Computed values

crystal  symmetry  theory  result
Sb₂TeI  R-3m  r2SCAN+rVV10  mean Bader charge on antimony atoms 0.39 e; mean Bader charge on tellurium atoms -0.38 e; mean Bader charge on iodine atoms -0.39 e
YMg₃Rh₈  R3m  r²SCAN  mean Bader charge on yttrium atoms 1.73 e; mean Bader charge on magnesium atoms 1.62 e; mean Bader charge on rhodium atoms -0.82 e
Sc₂Ti₄Al₃C₃  C2/c  r²SCAN  mean Bader charge on scandium atoms 1.63 e; mean Bader charge on titanium atoms 1.44 e; mean Bader charge on aluminum atoms -0.94 e; mean Bader charge on carbon atoms -2.07 e
Pd₈Pt₂Al  C2/m  r²SCAN  mean Bader charge on palladium atoms -0.19 e; mean Bader charge on platinum atoms -0.19 e; mean Bader charge on aluminum atoms 1.87 e
Y₃Ni₈Rh  R-3m  r²SCAN  mean Bader charge on yttrium atoms 1.61 e; mean Bader charge on nickel atoms -0.46 e; mean Bader charge on rhodium atoms -1.19 e
La₂ScIr₄Ga₃  P-4m2  r²SCAN  mean Bader charge on lanthanum atoms 1.62 e; mean Bader charge on scandium atoms 1.53 e; mean Bader charge on iridium atoms -1.41 e; mean Bader charge on gallium atoms 0.30 e
MgAu₅Al  P4/mmm  r²SCAN  mean Bader charge on magnesium atoms 1.65 e; mean Bader charge on gold atoms -0.75 e; mean Bader charge on aluminum atoms 2.11 e
NbV₂Ga  P4/mmm  r²SCAN  mean Bader charge on niobium atoms 0.03 e; mean Bader charge on vanadium atoms 0.46 e; mean Bader charge on gallium atoms -0.95 e
Y3In2Al  P4/mmm  r²SCAN  mean Bader charge on yttrium atoms 1.38 e; mean Bader charge on indium atoms -1.36 e; mean Bader charge on aluminum atoms -1.41 e
CsAgSnBr4  P21/m  r2SCAN+rVV10  mean Bader charge on cesium atoms 0.86 e; mean Bader charge on silver atoms 0.45 e; mean Bader charge on tin atoms 1.14 e; mean Bader charge on bromine atoms -0.61 e
TaPd6Ag3  P21/m  r²SCAN  mean Bader charge on tantalum atoms 1.64 e; mean Bader charge on palladium atoms -0.32 e; mean Bader charge on silver atoms 0.09 e
YMoGe₃  P6₃/mmc  r²SCAN  mean Bader charge on yttrium atoms 1.75 e; mean Bader charge on molybdenum atoms 0.35 e; mean Bader charge on germanium atoms -0.70 e
CsTl3Cl4  Cmmm  r2SCAN+rVV10  mean Bader charge on cesium atoms 0.84 e; mean Bader charge on thallium atoms 0.73 e; mean Bader charge on chlorine atoms -0.76 e
CeMnI₆  P-31m  r2SCAN+U+rVV10  mean Bader charge on cerium atoms 1.83 e; mean Bader charge on manganese atoms 1.18 e; mean Bader charge on iodine atoms -0.50 e
Rb3NaPb4  Cmcm  r²SCAN  mean Bader charge on rubidium atoms 0.73 e; mean Bader charge on sodium atoms 0.77 e; mean Bader charge on lead atoms -0.74 e
La2Ru4IrB4  Fmmm  r²SCAN  mean Bader charge on lanthanum atoms 1.54 e; mean Bader charge on ruthenium atoms -0.31 e; mean Bader charge on iridium atoms -0.80 e; mean Bader charge on boron atoms -0.26 e
ScPt₂Al  Pmmm  r²SCAN  mean Bader charge on scandium atoms 1.62 e; mean Bader charge on platinum atoms -1.89 e; mean Bader charge on aluminum atoms 2.15 e
La₄GaAl₃  Pmm2  r²SCAN  mean Bader charge on lanthanum atoms 1.20 e; mean Bader charge on gallium atoms -1.82 e; mean Bader charge on aluminum atoms -1.00 e
SrTeSe₂  P1  r2SCAN+rVV10  mean Bader charge on strontium atoms 1.53 e; mean Bader charge on tellurium atoms 0.23 e; mean Bader charge on selenium atoms -0.88 e
Cs₂Zr(IO₃)₆  R-3  r²SCAN  mean Bader charge on cesium atoms 0.91 e; mean Bader charge on zirconium atoms 2.76 e; mean Bader charge on iodine atoms 2.71 e; mean Bader charge on oxygen atoms -1.16 e
GdBi3O4Br4  P4mm  r2SCAN+rVV10  mean Bader charge on gadolinium atoms 2.12 e; mean Bader charge on bismuth atoms 1.87 e; mean Bader charge on oxygen atoms -1.27 e; mean Bader charge on bromine atoms -0.66 e
Y₈Pd₂Ag  C2/m  r²SCAN  mean Bader charge on yttrium atoms 1.06 e; mean Bader charge on palladium atoms -2.96 e; mean Bader charge on silver atoms -2.60 e
Dy2CdTe4  Fd-3m  r2SCAN+rVV10  mean Bader charge on dysprosium atoms 1.79 e; mean Bader charge on cadmium atoms 0.68 e; mean Bader charge on tellurium atoms -1.06 e
Ti₆O  P-31c  r²SCAN  mean Bader charge on titanium atoms 0.25 e; mean Bader charge on oxygen atoms -1.50 e
Ba₂RhIrSn₄  Amm2  r²SCAN  mean Bader charge on barium atoms 1.24 e; mean Bader charge on rhodium atoms -1.04 e; mean Bader charge on iridium atoms -1.40 e; mean Bader charge on tin atoms -0.01 e
CaNiIn₆  P4/mmm  r²SCAN  mean Bader charge on calcium atoms 1.40 e; mean Bader charge on nickel atoms -0.55 e; mean Bader charge on indium atoms -0.14 e
NbWMn₄  P-3m1  r²SCAN  mean Bader charge on niobium atoms 0.74 e; mean Bader charge on tungsten atoms -0.13 e; mean Bader charge on manganese atoms -0.15 e
Na₃Mn₄F₁₂  Im-3  r2SCAN+U  mean Bader charge on sodium atoms 0.91 e; mean Bader charge on manganese atoms 1.77 e; mean Bader charge on fluorine atoms -0.82 e
Sc₂ZrRu₅B₂  P4/mbm  r²SCAN  mean Bader charge on scandium atoms 1.60 e; mean Bader charge on zirconium atoms 1.39 e; mean Bader charge on ruthenium atoms -0.80 e; mean Bader charge on boron atoms -0.29 e
Mg₄Rh₂PdAu  R-3m  r²SCAN  mean Bader charge on magnesium atoms 1.59 e; mean Bader charge on rhodium atoms -1.54 e; mean Bader charge on palladium atoms -1.58 e; mean Bader charge on gold atoms -1.72 e
ScRh4  I4/m  r²SCAN  mean Bader charge on scandium atoms 1.59 e; mean Bader charge on rhodium atoms -0.40 e
La₁₂InSn₃  P4/mmm  r²SCAN  mean Bader charge on lanthanum atoms 0.61 e; mean Bader charge on indium atoms -1.77 e; mean Bader charge on tin atoms -1.85 e